Computed values

transition-state theory on rev-vdW-DF2//r2SCAN+rVV10 gives the reaction SiCl4(g) → SiCl3* + Cl* (dissociative adsorption; SiCl3 goes to the Ge atom and Cl to the Si atom) at neighbouring atoms of two dimers in one row (bare Si and bare Ge) on otherwise H-covered Si(001)-2×1 (2.36 nm² cell) (remark: r2SCAN+rVV10 missed its lab check on barriers) a log10 of the rate constant of crossing the barrier in s⁻¹ (from the adsorbed state, 800 °C) of 11.5 and a log10 of the rate constant of crossing the barrier in s⁻¹ (from the adsorbed state, 1000 °C) of 11.6.
transition-state theory on r2SCAN+rVV10 gives the reaction O-H* + O-ZrCl3* → (O)2ZrCl2* + HCl (later ligand exchange; following O-H* + ZrCl4 → O-ZrCl3* + HCl; the grafted Zr is bonded to one O and one OH of the surface) on amorphous SiO2 with 4.1 OH/nm² (1.45 nm² supercell) (remark: this method missed its lab check on barriers; a higher saddle may lie on the way; one patch of a glass that a learned potential made; the products lie above the transition state; the saddle may be that of another motion) a log10 of the rate constant of crossing the barrier in s⁻¹ (100 °C) of 6.9, a log10 of the rate constant of crossing the barrier in s⁻¹ (200 °C) of 8.1, a log10 of the rate constant of crossing the barrier in s⁻¹ (300 °C) of 8.9 and a log10 of the rate constant of crossing the barrier in s⁻¹ (400 °C) of 9.5.
transition-state theory on RPBE//r2SCAN+rVV10 predicts that the reaction H* + H* → H2(g) (recombinative desorption; both atoms leave one Si atom) with both atoms from the first of two neighbouring top atoms that aren't dimerised (SiH-H and SiH-H) on H-terminated Si(001)-(2×1) under −1.5% in-plane strain (2.29 nm² supercell) (remark: r2SCAN+rVV10 missed its lab check on barriers; a higher saddle may lie on the way) has a log10 of the rate constant of crossing the barrier in s⁻¹ (400 °C) of 1.3, a log10 of the rate constant of crossing the barrier in s⁻¹ (600 °C) of 4.4, a log10 of the rate constant of crossing the barrier in s⁻¹ (800 °C) of 6.4 and a log10 of the rate constant of crossing the barrier in s⁻¹ (1000 °C) of 7.8.